Computed values

| formula | system | functional | remark | valence band maximum below the vacuum level [eV] |
|---|---|---|---|---|
| GeSe | sheet, +0.8% biaxial strain in its plane | DFT-PBE | - | 4.61 |
| Bi2InSbTe6 | 2D sheet | DFT-PBE | doubtful | 5.34 |
| BaGeO2 | sheet, on the lattice of PbGeO2 | WC | - | 3.00 |
| cobalt chloride | 2D sheet | rVV10 | - | 6.62 |